Simulation summary

We ran DFT-HSE06 on In7NP3As3 (space group #160) (remark: doubtful: it includes the strain energy of another functional's geometry) and found that its ΔE_f is -0.18 eV/atom. We ran SevenNet-l3i5 (machine-learned potential) on In4AlPSb4 (space group #160) and found that its ΔE_f is -0.11 eV/atom.